compound	system	theory	remark	ΔE_m for three-dimensional migration [eV]
Si	Te migration by the vacancy mechanism, diamond-cubic, on Si's site, paired with a vacancy of Si, charge 0, unpaired electrons: 2	RPA+ on r2SCAN's orbitals	If the spin changes on the way, to 0 unpaired electrons, the barrier in r2SCAN could be as low as 1.95 eV; If the spin changes on the way, to 0 unpaired electrons, the barrier in HSE06 could be as low as 1.97 eV; The program warned of lost_moment; this method missed its lab check	2.03